Calculated properties

* AcLaTl2Se2S2 (P2/m): HSE computed band gap 2.5 eV
* Hf2C (R-3m): HSE computed band gap 0.0 eV
* PbCO2Cl (C2/m): HSE computed band gap 4.3 eV
* BaCo2Si2 (I4/mmm): WC computed band gap 0.0 eV
* BeZnSnSiP4 (I-4), constrained to the BeCdSnSiP4 lattice: HISS computed band gap 1.9 eV
* wurtzite InN (P63mc), ε_[1-100] = +3%, uniaxial: HLE16 computed band gap 0.5 eV [expt.: unstrained InN (wurtzite, P63mc): band gap 0.7 eV (298 K, approximate)]
* Pb2GaNbO6 (I4/m): GGA-PBEsol computed band gap 2.5 eV
* ZnAg5 (P4/mmm): r²SCAN computed band gap 0.0 eV
* Sc3Pb (P63/mmc): HISS computed band gap 0.0 eV
* KNaZn2P2 (P-3m1): MS2 computed band gap 1.4 eV
* LaLi4Ag2 (I4/mmm): GGA-PBEsol computed band gap 0.0 eV
* Cs3PS3 (R3m), ε_[1-100] = -1.5%, uniaxial: DD-RSH-CAM computed band gap 4.3 eV
* Fe2NiGa (F-43m), constrained to the Fe2NiSi lattice: r²SCAN computed band gap 0.0 eV
* La2ZnSi (Fm-3m), on the lattice of La2AgSi: HSE computed band gap 0.0 eV
* HfSnPt2Se8 (P2/m): optB88-vdW computed band gap 0.2 eV
* NaAgTiF6 (P312): r²SCAN+D3(BJ)-ATM computed band gap 2.7 eV